Within HSE, H in an interstitial position in monoclinic Ag3P11 (Cm) is found to have a transition level above valence band (+1/-1) of 0.76 eV and a transition level below conduction band (+1/-1) of 0.68 eV.

Within DD-RSH-CAM, a P antisite on the In site in orthorhombic In4As3P (Pmm2) (on the 1a site, fractional coordinates 0, 0, 0) is found to have a transition level above valence band (+2/+1) of 0.69 eV, a transition level below conduction band (+2/+1) of 0.02 eV, a transition level above valence band (+1/0) of 0.70 eV and a transition level below conduction band (+1/0) of 0.00 eV.

O on Br's site in SrBiO2Br (Cmcm) was studied in HSE, where its transition level above valence band (+1/0) equals 1.34 eV, its transition level below conduction band (+1/0) equals 2.91 eV, its transition level above valence band (0/-1) equals 1.67 eV and its transition level below conduction band (0/-1) equals 2.58 eV.

Substitutional Li on the Zn site in monoclinic BaZn2(PO4)2 (P21/c) (site multiplicity 4, Wyckoff letter e, coordinates 0.43 0.07 0.71) was studied in r2SCAN with HSE06 band edges (remark: further charges may be stable), where its transition level above valence band (0/-1) equals 1.98 eV and its transition level below conduction band (0/-1) equals 4.13 eV.

Within r2SCAN with HSE06 band edges, substitutional Ge on the Ga site in tetragonal OsGa3 (P42/mnm) (Wyckoff 8j, x = 0.35, y = 0.35, z = 0.27) is found to have a transition level above valence band (+1/0) of 1.14 eV and a transition level below conduction band (+1/0) of 0.01 eV.

Substitutional N on the O site in cubic barium indium tantalate (Fm-3m) was studied in HSE, where its transition level above valence band (+3/+2) equals 0.54 eV, its transition level below conduction band (+3/+2) equals 5.34 eV, its transition level above valence band (+2/0) equals 1.52 eV, its transition level below conduction band (+2/0) equals 4.36 eV, its transition level above valence band (0/-1) equals 1.89 eV and its transition level below conduction band (0/-1) equals 3.99 eV.

Within HSE, a K interstitial in monoclinic KSi2P3 (C2/c) is found to have a transition level above valence band (+1/0) of 1.64 eV and a transition level below conduction band (+1/0) of 0.04 eV.

Within r2SCAN with HSE06 band edges, Mg on Y's site in YIn3S6 (P21/m) is found to have a transition level above valence band (+1/-1) of 0.91 eV and a transition level below conduction band (+1/-1) of 1.07 eV.